First-principles data

Calculations on the intermetallic Mg3Y3Cu2Ga (10-10) surface [P-62m] (d_slab = 19.3 Å) with HISS yield an electron work function of 3.18 eV.
With r²SCAN+D3(BJ), we obtain for the intermetallic Nb2In5 (100) surface [P4/mbm] (d_slab = 15.0 Å) an electron work function of 4.13 eV.
With r²SCAN+rVV10, we obtain for the (11-20) surface of NiAuSn6 [R-3] (12.7 Å film) an electron work function of 4.37 eV.
With DFT-HSE06, we obtain for the (10-10) surface of Zr3MnAl3Si2 (zirconium manganese aluminum silicide) [P-62m] (d_slab = 17.0 Å) an electron work function of 3.61 eV.
Calculations on a (110) thin film of intermetallic SrLaAgIn (ca. 8 Å thick, outermost indium exchanged for aluminum) with DFT-PBEsol yield an electron work function of 3.11 eV.
Calculations on the intermetallic NbRu3 (100) surface [I4/mmm] (d_slab = 5.8 Å) with optB88-vdW yield an electron work function of 4.77 eV.
Calculations on the intermetallic HfTiBi (100) surface [Pnma] (d_slab = 10.9 Å) with DFT-HSE06 yield an electron work function of 3.02 eV.
Calculations on an Al dopant on a Sn site (AlSn) in a sheet of SnZrS2Se2 (with 25% aluminum and -0.5% equibiaxial strain in the sheet plane) with DFT-r2SCAN (remark: doubtful) yield an electron work function of 6.60 eV.
With DFT-HSE06, we obtain for the (10-10) surface of MgLaZn [P-62m] (6.4 Å film) an electron work function of 2.71 eV.
Calculations on a (100) film of FePt2Ni (about 9 Å thick, with Mn for the outermost Fe) with DFT-r2SCAN yield an electron work function of 4.77 eV.
Calculations on the Cu2GeSTe2 (100) surface [Imm2] (d_slab = 8.3 Å) with DFT-r2SCAN yield an electron work function of 5.19 eV.
With PBEsol+SOC, we obtain for the (11-20) surface of BaMnPtO6 [P312] (7.7 Å film) (remark: doubtful) an electron work function of 5.61 eV.
Calculations on the intermetallic MnFe3PtNi3 (110) surface [P4mm] (d_slab = 3.7 Å) with DFT-PBEsol yield an electron work function of 4.81 eV.
Calculations on the intermetallic TaRh (001) surface [P4/nmm] (d_slab = 11.9 Å) with DFT-HSE06 yield an electron work function of 3.49 eV.
With DFT-r2SCAN, we obtain for the intermetallic Zr5Ru (110) surface [P4/mmm] (d_slab = 9.2 Å) an electron work function of 3.89 eV.
With DFT-HSE06, we obtain for the intermetallic CoPtCu (100) surface [I4mm] (d_slab = 10.6 Å) an electron work function of 4.44 eV.
Calculations on the (110) surface of CaAg2In [Fm-3m] (4.9 Å film) with DFT-HSE06 (remark: doubtful) yield an electron work function of 3.09 eV.
With DFT (LDA), we obtain for the intermetallic Au2Cu2Sn (100) surface [P4/mbm] (d_slab = 13.8 Å) an electron work function of 4.73 eV.
With DFT-HSE06, we obtain for the intermetallic VSn2 (0001) surface [P6222] (d_slab = 7.3 Å) (remark: doubtful) an electron work function of 4.22 eV.
With DFT-PBEsol, we obtain for a (100) film of TiPt5 (about 10 Å thick, with Co for the outermost Pt) (remark: doubtful) an electron work function of 4.36 eV.
With SOGGA, we obtain for the intermetallic MnFe3Co2 (100) surface [Cmmm] (d_slab = 7.9 Å) an electron work function of 4.74 eV.
With DFT-r2SCAN, we obtain for the (010) surface of ZrCoSi (zirconium cobalt silicide) [Pnma] (d_slab = 3.8 Å) an electron work function of 4.09 eV.
With DFT-PBEsol, we obtain for the intermetallic YScGa (100) surface [P4/nmm] (d_slab = 10.6 Å) an electron work function of 3.15 eV.
Calculations on a (110) thin film of intermetallic BaCa2Mg (approximately 12 Å thick, indexed in the unit cell of the ordered structure) with DFT-HSE06 yield an electron work function of 2.65 eV.
Calculations on the intermetallic BaSr2Zn (110) surface [P4/mmm] (d_slab = 11.2 Å) with DFT-HSE06 yield an electron work function of 2.51 eV.
Calculations on the (11-20) surface of V3WAl2C2 [P3m1] (5.8 Å film) with r²SCAN+SOC yield an electron work function of 3.98 eV.
With DFT (LDA), we obtain for the (001) surface of RuP3 [P-1] (18.1 Å film) an electron work function of 5.31 eV.
With N12, we obtain for a (11-20) film of CoPt2Ni2Si4 (about 8 Å thick) an electron work function of 4.69 eV.
With OFR2, we obtain for a (110) film of Ti3TaNb (about 10 Å thick (on the ordered crystal's own axes)) an electron work function of 3.60 eV.
With DFT-r2SCAN, we obtain for the (010) surface of Mn2Rh3Ge (manganese rhodium germanide) [Cmmm] (d_slab = 19.2 Å) an electron work function of 4.61 eV.
With DFT (LDA), we obtain for a (001) thin film of CdSn4Se5 (cadmium tin selenide) (film thickness ~15 Å, {100}-oriented with respect to the parent cubic axes, Te in place of the outermost Se) (remark: doubtful) an electron work function of 4.38 eV.
With DFT-r2SCAN, we obtain for a (11-20) thin film of IrRhZn4Si2 (iridium rhodium zinc silicide) (ca. 8 Å thick, outermost iridium exchanged for cobalt) an electron work function of 4.87 eV.